Computed values

| Compound | Symmetry | Functional | Result |
|---|---|---|---|
| rhombohedral TlPaS3 | R-3 | r2SCAN+rVV10 | mh* (ab plane) 0.71 m₀; hole effective mass along c 1.3 m₀ |
| BaSr3Pb2 | Pmc21 | DFT-r2SCAN | a-axis hole effective mass 0.25 m₀; hole effective mass along c 0.43 m₀; b-axis hole effective mass 3.2 m₀ |
| trigonal MgAlNpO6 | P-31c | DFT-r2SCAN | mh* (ab plane) 3.8 m₀; hole effective mass along c 1.6 m₀ |
| triclinic SrLa3Ti4O12 | P1 | r2SCAN+U | out-of-plane hole effective mass (⊥ ab) 4.8 m₀; effective mass of holes at an angle of 9° to [110] 7.0 m₀; effective mass of holes at an angle of 10° to [1−10] 9.4 m₀ |